an adlayer of AlF on Rh(100) (1.16 nm² cell) was studied in rev-vdW-DF2 (remark: lies above a mixture of thinner and denser layers in rev-vdW-DF2), where its φ (coverage 5.2 nm⁻²) equals 5.95 eV and its average Bader charge per adsorbate at a coverage of 5.2 nm⁻² equals 1.20 e. N-covered Ru(10-10) at a coverage of 2.2 N atoms/nm², starting from the clean surface (0.92 nm² slab cell) was studied in r2SCAN+rVV10 (remark: r2SCAN+rVV10's magnetism here may be an artefact; this method missed its lab check on level shifts), where its Φ equals 5.15 eV and its change in surface work function compared with the surface before modification equals 0.29 eV.